orthorhombic ordered Mg₀.₇₅Cd₀.₂₅F₂ (Cmmm, #65), ε_biax = +1.5% in the (100) plane / HSE06@PBE / calculated smallest direct gap 7.435 eV
C2H6Zn (P21/c), at 2 GPa / HSE06+D3 / calculated smallest direct gap 5.682 eV
trigonal BeCd₅Se₆ (P3m1, #156) / DFT (PBEsol) / calculated smallest direct gap 0.664 eV
monoclinic C₁₂H₈AgN₅O₃ (C2, #5), under 4.5 GPa / HISS+SOC / calculated smallest direct gap 3.386 eV
tetragonal Sr₂PdH₄ (I4/mmm, #139) / SCAN+rVV10 / calculated smallest direct gap 1.461 eV
orthorhombic Mg₄SSe₂Te (C222, #21), [001] axis strained uniaxially by -0.8% / HSE12s / calculated smallest direct gap 3.272 eV
A-type Y2O3 (P-3m1), -1% uniaxial strain along [11-20] / rMGGAC / calculated smallest direct gap 5.397 eV; vs experiment: unstrained Y2O3 (Ia-3): band gap = 5.8 eV
tetragonal KMg₄PAs₂ (P4/mmm, #123), under 3 GPa / HSE06 hybrid DFT / calculated smallest direct gap 1.660 eV / hole mass (harmonic mean over directions) 0.549 m_e
monoclinic Ba₂SnTe₃ (C2/c, #15), ε_biax = -1.5% in the (001) plane / AM05 / calculated smallest direct gap 1.858 eV
H3PS4 (Cm) / r²SCAN+D3(BJ) / calculated smallest direct gap 3.232 eV
monoclinic C₁₄H₂₄Ge₂ (C2/m, #12), under 2 GPa / rVV10 / calculated smallest direct gap 4.226 eV
monoclinic C₅H₈N₄O₄ (Cc, #9), under 6 GPa / HSE06+D3(BJ) / calculated smallest direct gap 4.567 eV / hole mass (harmonic mean over directions) 2.212 m_e
RbNa5As2 (Immm), +1% biaxial strain in the (010) plane / mBJ / calculated smallest direct gap 0.890 eV
fergusonite YNbO₄ (C2/c, #15) / SCAN+rVV10 / calculated smallest direct gap 4.220 eV; vs experiment: band gap = 4.1 eV
monoclinic Mg₃SnSi₂O₈ (C2/m, #12), ε_biax = +2% in the (100) plane / r2SCAN meta-GGA / calculated smallest direct gap 2.925 eV
FeGa3 (P42/mnm), -0.75% uniaxial strain along [100] / HSE06 hybrid DFT / calculated smallest direct gap 1.562 eV / energy relative to the unstrained cell 0.568 meV/atom / uniaxial stress, positive in tension -1.374 GPa